wurtzite gallium mononitride (space group P6₃mc), Ge substitutional on N, total magnetic moment 2 μB for q = +1 and 1 μB for q = 0
functional: DD-r2SCAN
remark: such values missed their lab check
Franck–Condon energy E_FC in final charge state +1, from the ground-state geometry of initial charge state 0: 0.53 eV
Huang–Rhys factor in charge state +1, starting from the geometry of charge state 0: 13
effective phonon energy at charge +1, +1/0 configuration coordinate: 35 meV
Franck–Condon energy E_FC in final charge state 0, from the ground-state geometry of initial charge state +1: 0.57 eV
Huang–Rhys factor in charge state 0, starting from the geometry of charge state +1: 13
effective phonon energy at charge 0, +1/0 configuration coordinate: 38 meV

α-quartz silicon(IV) oxide, Pt interstitial defect, total magnetic moment 0 μB for q = 0 and 1 μB for q = -1
functional: DFT-r2SCAN
remark: one charge is never the lowest (negative U); such values missed their lab check
Franck–Condon energy E_FC in final charge state 0, from the ground-state geometry of initial charge state -1: 2.00 eV

m-hafnium(IV) oxide, H interstitial defect paired with an Al substitutional on Hf, total magnetic moment 1 μB for q = +1 and 0 μB for q = 0
functional: DFT-r2SCAN
remark: the same atoms are lower as another defect; one charge would lose its carrier to a band; from an extrapolated curve; such values missed their lab check
Franck–Condon energy E_FC in final charge state +1, from the ground-state geometry of initial charge state 0: 0.74 eV
Huang–Rhys factor in charge state +1, starting from the geometry of charge state 0: 24

β-trisilicon tetranitride, P substitutional on N, N site in a shell of 3 Si, mean radius 1.73 Å, charge states +1 and 0 with net moments of 1 μB and 0 μB respectively, the 0 state being metastable
functional: DFT-r2SCAN
remark: one charge is never the lowest (negative U); such values missed their lab check
Franck–Condon energy E_FC in final charge state +1, from the ground-state geometry of initial charge state 0: 0.71 eV
Huang–Rhys factor in charge state +1, starting from the geometry of charge state 0: 9.6
effective phonon energy at charge +1, +1/0 configuration coordinate: 63 meV
Franck–Condon energy E_FC in final charge state 0, from the ground-state geometry of initial charge state +1: 0.77 eV
Huang–Rhys factor in charge state 0, starting from the geometry of charge state +1: 10
effective phonon energy at charge 0, +1/0 configuration coordinate: 66 meV

indium gallium zinc oxide (space group P2/m), Ag substitutional on Ga, ordered cations, spin moment of 1 μB in the -1 charge state and 0 μB in the -2 charge state
functional: DD-r2SCAN
remark: such values missed their lab check
Franck–Condon energy E_FC in final charge state -1, from the ground-state geometry of initial charge state -2: 1.27 eV
Huang–Rhys factor in charge state -1, starting from the geometry of charge state -2: 34
effective phonon energy at charge -1, -1/-2 configuration coordinate: 33 meV
Franck–Condon energy E_FC in final charge state -2, from the ground-state geometry of initial charge state -1: 1.21 eV
Huang–Rhys factor in charge state -2, starting from the geometry of charge state -1: 43
effective phonon energy at charge -2, -1/-2 configuration coordinate: 24 meV

diamond cubic Si (space group Fd-3m), interstitial Co, net spin 2 μB at charge +1 and 1 μB at charge 0
functional: DD-r2SCAN
remark: the spin is unsure; such values missed their lab check
Franck–Condon energy E_FC in final charge state +1, from the ground-state geometry of initial charge state 0: 0.16 eV
Huang–Rhys factor in charge state +1, starting from the geometry of charge state 0: 8.8
effective phonon energy at charge +1, +1/0 configuration coordinate: 19 meV
Franck–Condon energy E_FC in final charge state 0, from the ground-state geometry of initial charge state +1: 0.04 eV
Huang–Rhys factor in charge state 0, starting from the geometry of charge state +1: 2.8
effective phonon energy at charge 0, +1/0 configuration coordinate: 15 meV

4H-carborundum (space group P6₃mc), Fe interstitial defect, net spin moment: 2 μB for charge +2, 3 μB for charge +1, metastable defect configuration for charge +2
functional: DFT-HSE06
remark: a lower electronic state was found; such values missed their lab check
Franck–Condon energy E_FC in final charge state +2, from the ground-state geometry of initial charge state +1: 0.43 eV
Huang–Rhys factor in charge state +2, starting from the geometry of charge state +1: 7.4
effective phonon energy at charge +2, +2/+1 configuration coordinate: 50 meV
Franck–Condon energy E_FC in final charge state +1, from the ground-state geometry of initial charge state +2: 0.44 eV
Huang–Rhys factor in charge state +1, starting from the geometry of charge state +2: 7.8
effective phonon energy at charge +1, +2/+1 configuration coordinate: 50 meV